With SevenNet-0 (machine-learned potential), we obtain for a neutral Y vacancy in YNi3Si2 [P63/mmc] (36-atom cell, from the pure elements) an energy of formation of 3.32 eV.
With r2SCAN, we obtain for Ca2Zn4GeSi3 [#115] an electronic density of states near the Fermi level (within about 0.4 eV) of 0.174 states/eV per atom.
With r2SCAN, we obtain for a thin film exposing the (100) face of HfTiV2O8 (thickness ≈ 10 Å, indices referred to the ordered cell) an electronic density of states near the Fermi level (within about 0.2 eV) of 0.114 states/eV per atom, a spin polarization P close to the Fermi level of 99.88 % and a largest atomic spin magnetic moment of 0.910 μ_B.
Calculations on the (10-10) surface plane of CsKNa2Te2 [#164] (18.5 Å slab) with LDA yield a theoretical bandgap energy of 1.21 eV.
With HSE06, we obtain for the V(Ti)[0] defect in TiAuAl2 [#123] (supercell of 32 atoms) an electronic density of states near the Fermi level (within about 0.4 eV) of 0.375 states/eV per atom.
With optB88-vdW, we obtain for Hg substituting for Al (site 4 of 6) in IrPtNi4Al6 [P1] (1 in 18) (remark: doubtful: it includes the strain energy of another functional's geometry) a substitution energy of 2.37 eV.
Calculations on MgHg2ZnTe4 [#115] with LDA yield a theoretical bandgap energy of 0.34 eV.
Calculations on the Ge(In)[0] defect (site 1 of 3) in Ba2In4GeSn3 [#115] (supercell of 30 atoms) with PBEsol yield an electronic density of states near the Fermi level (within about 0.4 eV) of 0.390 states/eV per atom.
Calculations on the V(C)[0] defect (2-fold site) in H8CdC4N6S4 [#2] (supercell of 46 atoms) with r²SCAN+D3(BJ) yield a net spin magnetisation per cell of 2 μ_B and a largest atomic spin magnetic moment of 0.711 μ_B.
Calculations on the (100) surface plane of Mg2CdZnO4 [#121] (7.1 Å slab) with r²SCAN+D3(BJ)-ATM yield a surface energy of 2.73 J/m².
With LAK, we obtain for Ca2Pb4Te2Se3S [Pmmm] an E_form of -1.08 eV atom⁻¹.
With HSE12s, we obtain for the (100) surface plane of BaSrRhO3 [#12] (19.6 Å slab) (remark: doubtful: it includes the strain energy of another functional's geometry) a surface energy of 0.60 J/m².